DFT results

| Formula | System | Theory | Remark | Result |
|---|---|---|---|---|
| bare WC(0001), ending in W | reaction Ru(dmbd)(CO)3 → C9H9O3Ru* + H* (by C-H scission; Ru(dmbd)(CO)3 = tricarbonyl(2,3-dimethylbutadiene)ruthenium), 0.88 nm² cell | r²SCAN+rVV10 | crowded by its periodic images | Bader net atomic charge of the reacting C at the saddle point -0.66 e; Bader net atomic charge of the reacting H at the saddle point -0.17 e |
| bare platinum(111) | reaction Hf(NMe2)4 → C8H23HfN4* + H* (by C-H scission; Hf(NMe2)4 = tetrakis(dimethylamido)hafnium) at a full inhibitor layer of butylphosphonic acid (bound by BuPO3H2 → PC4H10O3* + ½ H2; 4.8 per nm²), less one molecule per cell,, cell footprint 1.67 nm², gas pressure set to 10 Pa | transition-state theory on optB88-vdW//r²SCAN+rVV10 | not checked against measurements; the reference layer relaxed to a lower form; with estimated vibrations | common logarithm of the forward reaction rate coefficient (per second, from the adsorbed state) at 250 °C -7.7 |
| methylated amorphous SiO2 (a model of SiOCH), with 2.8 Si-CH3 and 1.4 OH per nm² | reaction O-H* + SiH(NMe2)3 → O-SiH(NMe2)2* + HNMe2 (SiH(NMe2)3 = tris(dimethylamino)silane), 1.45 nm² cell | rev-vdW-DF2//r²SCAN+rVV10 | not checked against measurements; one patch of a glass that a learned potential made; the slab may have a lower form | energy change of reaction from isolated reactants to adsorbed products -1.27 eV; product desorption energy 0.33 eV |
| W(110), with half a layer of O in threefold hollows (2×1) | tricarbonyl(trimethylenemethane)ruthenium adsorbed on a full inhibitor layer of aniline (bound by aniline → C6H6N* + ½ H2; 3.5 per nm²), 1.70 nm² cell | r²SCAN+rVV10 | - | closest C···H contact, C of the molecule to H of an inhibitor 2.64 angstrom; height of the precursor Ru atom above the topmost heavy atom of the undisturbed layer 3.5 angstrom; Bader charge of the adsorbate -0.01 e |
| hydroxylated hexagonal La2O3(0001), with 10.0 OH per nm² | tricarbonyl(trimethylenemethane)ruthenium adsorbed on a full inhibitor layer of aniline (bound by aniline + OH* → C6H6N* + H2O; 3.3 per nm²), less one molecule per cell,, 1.20 nm² cell, gas at 10 Pa | transition-state theory on HSE06-D3(BJ)//r²SCAN+rVV10 | not checked against measurements; the slab has a lower form; the surface has many forms, and lower ones may exist; with estimated vibrations | log10 θ$_{mol}$,eq (fractional, non-reactive) at 250 °C -6.0 |
| bare copper(111) | reaction CoCp(CO)2 → Co(C5H5)(CO)* + CO* (CoCp(CO)2 = dicarbonyl(cyclopentadienyl)cobalt), lateral cell area: 0.88 nm² | rev-vdW-DF2//r²SCAN+rVV10 | r2SCAN+rVV10 missed its lab check on barriers; a structure isn't fully relaxed | activation energy E$_a$ referenced to the adsorbed state 0.31 eV; ΔE$_{TS}$ (vs. separated reactants) -0.60 eV |
| OH-terminated amorphous HfO$_2$ (6.7 OH nm⁻²) | reaction Mo(PhEt)2 → Mo(PhEt)* + PhEt (Mo(PhEt)2 = bis(ethylbenzene)molybdenum), lateral cell area: 1.19 nm² | rev-vdW-DF2//r²SCAN+rVV10 | not checked against measurements; one patch of a glass that a learned potential made | energy change of reaction from isolated reactants to adsorbed products 0.21 eV; energy of the separated products relative to the separated reactants 0.83 eV; product desorption energy 0.61 eV |
| bare ruthenium(10$\bar{1}$0) | MoCl5 adsorbed on a full inhibitor layer of aniline (bound by aniline → C6H6N* + ½ H2; 3.3 per nm²), cell footprint 0.92 nm², gas pressure set to 10 Pa | transition-state theory on optB88-vdW//r²SCAN+rVV10 | not checked against measurements; each molecule is taken to wait as the bound ion; its electronic state is in doubt; r2SCAN+rVV10's magnetism here may be an artefact; the adsorbed precursor is ionized, so this holds only at about one per cell; with estimated vibrations | log10 θ$_{mol}$,eq (fractional, non-reactive) at 400 °C -0.3 |
| bare cubic TaN(100), distorted | MoO2Cl2 adsorbed on a full inhibitor layer of pyridine (bound by pyridine → C5H4N* + ½ H2; 5.2 per nm²), 1.54 nm² cell, gas at 10 Pa | transition-state theory on rev-vdW-DF2//r²SCAN+rVV10 | not checked against measurements; the adsorbed precursor is ionized, so this holds only at about one per cell; the ideal slab's distortion is peculiar to this cell; the reference layer relaxed to a lower form; with estimated vibrations | log10 θ$_{mol}$,eq (fractional, non-reactive) at 400 °C -5.7 |
| amorphous WO3 with 4.1 OH per nm² (a model of tungsten's native oxide), carrying the product of O-H* + Mo(MeCp)(CO)2(NO) → O-Mo(CO)2(NO)* + MeCpH | reaction Mo(CO)2(NO)* + H2 → MoH(CO)2(NO)* + H* (with that H on an atom that held the fragment), cell footprint 1.46 nm², gas pressure set to 10 Pa | transition-state theory on r²SCAN+rVV10 | not checked against measurements; a lower path may exist; includes a rearrangement of the surface; one patch of a glass that a learned potential made; the path was followed in a higher electronic state; the precursor's own reaction is doubtful; with estimated vibrations | log₁₀ of the Arrhenius prefactor for the surface reaction starting from the adsorbed state, in s⁻¹, at 250 °C 15.3; common logarithm of the forward reaction rate coefficient (per second, from the adsorbed state) at 250 °C 1.3 |
| clean TiN(100) surface | reaction [C2H5S]* + Ru(EtCp)2 → EtCp* + [C2H5S]Ru(EtCp) (Ru(EtCp)2 = bis(ethylcyclopentadienyl)ruthenium) at a full inhibitor layer of diethyl sulfide (bound by Et2S → C2H5S* + C2H5*; 2.2 per nm²), less one molecule per cell,, lateral cell area: 1.78 nm² | r²SCAN+rVV10 | not checked against measurements | energy of the separated products relative to the separated reactants 2.38 eV |
| bare Mo(110) | reaction MoCl5 → MoCl4* + Cl* at a full inhibitor layer of FC6H4NH2 (bound by FC6H4NH2 → C6H5NF* + ½ H2; 2.6 per nm²), less one molecule per cell,, 1.54 nm² cell, gas at 10 Pa | transition-state theory on r²SCAN+rVV10 | not checked against measurements; its electronic state is in doubt; with estimated vibrations | log₁₀ of the Arrhenius prefactor for the surface reaction starting from the adsorbed state, in s⁻¹, at 400 °C 13.2; common logarithm of the forward reaction rate coefficient (per second, from the adsorbed state) at 400 °C 11.8 |